DFT results

- substitutional P on the Si site with added H near the HfO2/Si(001) interface, 0.4 Å beneath the top (001) surface of Si in contact with HfO2, interface 1: HSE06 hybrid DFT (remark: one site in one model; includes a wider rearrangement of the stack; not checked against measurements) binding energy relative to interstitial H at a depth of 7.9 Å in the Si (positive if bound) with the Fermi level at Si midgap 0.92 eV, energy cost of moving the bound H to an interstitial site 7.9 Å into the Si when the Fermi level lies at the Si conduction band minimum (CBM) 1.98 eV